With r²SCAN, we obtain for Sc$_5$In$_2$Te$_2$ (Cmce) a magnetization of 0.16 T and a spin polarisation at the Fermi level of 96 %.
Calculations on Cd$_2$RhNpO$_8$ (Cmmm) with HSE yield a max abs(m) in Rh atomic spheres of 0.80 Bohr magnetons and a max abs(m) in O atomic spheres of 0.41 Bohr magnetons.
With r²SCAN, we obtain for KPdF$_6$ (R$\bar{3}$m) a bare Drude plasma energy of 0.88 eV, a minimum unscreened plasma energy over polarizations of 0.74 eV, a lowest plasmon excitation energy of 0.68 eV, a width of the transparent window on the high-energy side of the plasmon of 0.22 eV, a solar absorptance α$_s$ (opaque) of 88 % and a T$_{lum}$ (film thickness 10 nm) of 95 %.
Calculations on Zr3Au4Al2 (C2/m) with r²SCAN yield a number of 4d electrons per zirconium atom in filled states of 3.1, a centroid of the occupied Zr 4d PDOS (E$_F$ = 0) of -2.37 eV, a number of 5d electrons per gold atom in filled states of 9.5, a centroid of the occupied Au 5d PDOS (E$_F$ = 0) of -5.43 eV, a number of 3p electrons per aluminum atom in filled states of 2.6 and a centroid of the occupied Al 3p PDOS (E$_F$ = 0) of -3.37 eV.
With r²SCAN+rVV10, we obtain for Cs2MnNp2Se6 (C2/m) a spacing between the uppermost valence band and the next one of like spin of 0.06 eV.
Calculations on Zr6Fe2Cu (Immm) with r²SCAN yield a net magnetic moment μ of 0.00 Bohr magnetons per atom.
With r²SCAN, we obtain for CaCoSn3 (I4mm) an interband contribution to ε$_2$ at 0.5 eV of 41, an interband contribution to ε$_2$ at 0.75 eV of 27, an interband contribution to ε$_2$ at 1 eV of 47, an interband contribution to ε$_2$ at 1.25 eV of 35, an interband contribution to ε$_2$ at 1.5 eV of 32 and an interband contribution to ε$_2$ at 2 eV of 21.
Calculations on LiCrPO$_4$ (P2$_1$/m) with r²SCAN+U shifted to the HSE06 gap yield a refractive index at 589 nm nearly parallel to a* of 1.71, a b-axis refractive index at 589 nm of 1.74 and a n at 589 nm along the indicatrix axis 6° from the crystallographic c axis of 1.74.
Calculations on PdSnSb (P2$_1$/c) with r²SCAN yield an interband contribution to ε$_2$ at 0.5 eV of 47, an interband contribution to ε$_2$ at 0.75 eV of 41, an interband contribution to ε$_2$ at 1 eV of 39, an interband contribution to ε$_2$ at 1.25 eV of 32, an interband contribution to ε$_2$ at 1.5 eV of 36 and an interband contribution to ε$_2$ at 2 eV of 31.
With r²SCAN, we obtain for hexagonal MnNiGa (P63/mmc) a Re ε$_r$ at 633 nm wavelength of -0.87 and an imaginary part of the dielectric constant at a wavelength of 633 nm of 18.
With r²SCAN, we obtain for β-NaVO$_3$ (Pnma) a closest V–O contact distance of 1.63 Å and a closest Na–O contact distance of 2.32 Å.
Calculations on Hf$_3$GaCN (P$\bar{3}$m1) with r²SCAN yield a number of 5d electrons per hafnium atom in filled states of 2.7, a centroid of the occupied Hf 5d PDOS (E$_F$ = 0) of -3.39 eV, a number of 4s electrons per gallium atom in filled states of 1.2, a centroid of the occupied Ga 4s PDOS (E$_F$ = 0) of -6.21 eV, a number of 4p electrons per gallium atom in filled states of 2.2 and a centroid of the occupied Ga 4p PDOS (E$_F$ = 0) of -2.50 eV.
Calculations on Mg$_2$NiAu (P4/mmm) with r²SCAN yield a 3d-projected local density of states at the Fermi level per eV per nickel atom of 0.63 and a 5d-projected local density of states at the Fermi level per eV per gold atom of 0.049.
With r²SCAN, we obtain for Y$_2$Ni$_3$PtGa$_4$ (P$\bar{4}$m2) a calculated band-gap energy (incl. SOC) of 0.00 eV.
With r²SCAN+rVV10, we obtain for Zr$_2$S$_2$IBr (Pmm2) a calculated band-gap energy (incl. SOC) of 0.00 eV.
Calculations on V2MnRu3 (P4/mmm) with r²SCAN yield an E$_{form}$ of -0.33 eV per atom.
Calculations on BaMgPt$_2$Ga$_2$ (P$\bar{3}$m1) with r²SCAN yield a density of states at the Fermi level of 0.44 per eV per atom.
With r²SCAN, we obtain for CaNi$_2$Si$_2$ (I4/mmm) an E$_{form}$ of -0.65 eV per atom.
Calculations on C12H23BrO3 (P-1) with HSE yield a calculated E$_g$^dir of 5.70 eV and a calculated band-gap energy (incl. SOC) of 5.70 eV.
Calculations on Ti$_6$NbIn$_5$ (Cmmm) with r²SCAN yield a net magnetic moment μ of 0.00 Bohr magnetons per atom.
Calculations on Cd$_2$GeSiP$_4$ (I$\bar{4}$) with r²SCAN yield a ratio of bulk modulus to shear modulus of 1.93, a longitudinal speed of sound of 5.56 km s⁻¹, a transverse sound velocity of 3.08 km s⁻¹, an average speed of sound of 3.43 km s⁻¹, a Debye temperature (Θ$_D$) of 366 K and a minimum lattice thermal conductivity κ$_{min}$ of 0.84 W m⁻¹ K⁻¹.
With r²SCAN, we obtain for RhGaGe$_2$ (Cmcm) a principal EFG component V$_{zz}$ at the Rh site of 0.90 ×10²¹ V/m², an EFG asymmetry (Rh) of 0.76, a principal EFG component V$_{zz}$ at the Ga site of 12.8 ×10²¹ V/m², an EFG asymmetry (Ga) of 0.63, a Ga quadrupolar coupling constant C$_Q$ (absolute value) of 52.9 MHz and a highest Ga NQR frequency of 28.2 MHz.
Calculations on Mo$_2$Ni (I4/mmm) with r²SCAN yield a density of states at the Fermi level of 0.79 per eV per atom.
With r²SCAN, we obtain for Ti$_6$ZnBi (P$\bar{6}$m2) an abs(m$_{spin}$) on Ti (SOC) of 0.56 Bohr magnetons and a total spin magnetization with SOC of 0.41 μB per formula unit.